[r²SCAN] tetragonal La2AsN (P4/mmm, #123), +2.4% uniaxial strain along [110]: mean lateral strain ε_lat = -0.406 %
[PET-OMat-S (machine-learned potential)] trigonal Ta4V6GaSi (P-3m1, #164): heat of formation = -0.26 eV atom⁻¹
[r²SCAN] rhombohedral InAl3PSb3 (R3m, #160): electron effective mass m* = 0.11 m₀
[GW (G0W0@r²SCAN)] LiN3 (R-3m): calculated bandgap = 7.22 eV
[OFR2] rhombohedral Ag2Cu3 (R-3m, #166): heat of formation = 0.11 eV atom⁻¹
[r²SCAN] trigonal Gd2CN2O2 (P-3m1, #164), on the lattice of Ho2CN2O2: maximum atom-resolved spin moment = 6.828 Bohr magnetons
[HSE06] La2Hf2O7 (P21): electron effective mass m* = 2.23 m₀
[HSE06] CuAlTe2 (Pmn21): energy relative to the I-42d ordering = 71.63 meV atom⁻¹
[AM05] tetragonal CsLi2Br3 (P-4m2, #115): Hill-averaged shear modulus GH = 7.51 GPa, E_Hill = 19.47 GPa, c11 = 28.40 GPa, c12 = 7.53 GPa, c13 = 12.56 GPa
[optB88-vdW] orthorhombic WPtGe (Pnma, #62), on the lattice of TiPtGe: density of states N(E) averaged over approximately EF ± 0.4 eV = 0.526 states/eV per atom
[MS-PBEl] orthorhombic V2Al5Fe (Cmmm, #65): density of states N(E) averaged over approximately EF ± 0.2 eV = 0.318 states/eV per atom, spin polarisation of the electronic states near the Fermi level = -74.77 %, maximum atom-resolved spin moment = 2.708 Bohr magnetons
[HSE06+D3] triclinic C6H16CoN10O8 (P-1, #2), +3.6% biaxial strain in the (001) plane: a-axis lattice constant = 6.279 Å, lattice parameter b = 6.687 Å, cell parameter along the c axis = 9.269 Å, theoretical density = 1.873 g/cc, mean nearest-neighbour distance = 1.148 Å, shortest O–X distance (X in the first shell) = 0.973 Å